1. gaseous bromine trifluoride (BrF3), Br atom (bonded to 3 F), isolated molecule: r2SCAN+rVV10 shortest Br–F bond length 1.74 Å, longest Br–F bond length 1.83 Å